{"compound": "bare tungsten(110)", "system": "tetrakis(dimethylamido)hafnium adsorbed on a full inhibitor layer of (dimethylamino)dimethyl(octyl)silane (bound by SiMe2(nOct)(NMe2) → SiC11H26N* + CH3*; 1.3 per nm²), 1.48 nm² supercell", "method": "transition-state theory on optB88-vdW//r²SCAN+rVV10", "remark": "not checked against measurements; its electronic state is in doubt; with estimated vibrations", "Arrhenius activation energy Ea,des for desorption of the intact molecule, T = 250 °C [eV]": 0.96, "log10 of the first-order rate constant for molecular desorption in s⁻¹ at 150 °C": 7.6, "log10 of the first-order rate constant for molecular desorption in s⁻¹ at 250 °C": 9.8, "log10 of the first-order rate constant for molecular desorption in s⁻¹ at 350 °C": 11.3}
{"compound": "a-Ta2O5/O-MoH(C5H5)2* with 4.7 OH nm⁻², formed via O-H* + MoCp2H2 → O-MoH(C5H5)2* + H2", "system": "H2 adsorbed, at a gas pressure of 10 Pa, in a 1.27 nm² simulation cell", "method": "transition-state theory on HSE06-D3(BJ)//r²SCAN+rVV10", "remark": "not checked against measurements; one patch of a glass that a learned potential made; the precursor's own reaction is doubtful; the slab has a lower form", "log10 of the fractional coverage of physisorbed or chemisorbed intact molecules in equilibrium with the gas at 250 °C, not counting reactions": -7.5}
{"compound": "a-TiO2 (4.1 OH nm⁻²) with adsorbed Mo(C6H6) formed from Mo(C6H6)2 by release of C6H6", "system": "reaction Mo(C6H6)* + H2 → Mo(H2)* + C6H6 (with the co-reactant's H-H bond parted), at a gas pressure of 10 Pa, in a 1.46 nm² simulation cell", "method": "transition-state theory on HSE06-D3(BJ)//r²SCAN+rVV10", "remark": "not checked against measurements; a lower path may exist; a spin crossing wasn't calculated; one patch of a glass that a learned potential made; the precursor's own reaction is doubtful", "Arrhenius activation energy of the surface reaction starting from the adsorbed state at 250 °C [eV]": 1.21, "log10 k_fwd (k_fwd in s⁻¹, adsorbed reactant) at 250 °C": 1.3, "log10 of the fraction of impinging molecules that react at 250 °C": -12.3}
{"compound": "clean c-TaN(100), distorted", "system": "reaction EtOH → OEt* + H* (by O-H scission, on the surface's metal atoms; EtOH = ethanol), 1.54 nm² supercell", "method": "optB88-vdW//r²SCAN+rVV10", "remark": "r2SCAN+rVV10 missed its lab check on barriers; a structure isn't fully relaxed; its electronic state is in doubt; the ideal slab's distortion is peculiar to this cell", "activation energy Ea referenced to the adsorbed state [eV]": 0.73, "transition-state energy referenced to the reactants at infinite separation [eV]": -0.45}